Q: What does HSE06 (partly with r2SCAN force constants) + T-matrix and Boltzmann transport give for tantalum at the zinc position in rhombohedral ZnInGaO<sub>4</sub> in R3m (ordered approximant, net defect charge +3 e, 1×10²⁶ defects/m³, e-ph scattering omitted) (remark: the same calculation in r2SCAN missed its lab check on dopants that give free carriers; the real, disordered material conducts heat much less well)?
A: The mean phonon-defect scattering rate at 1.5 THz (mass perturbation only) is 3.0 ns⁻¹.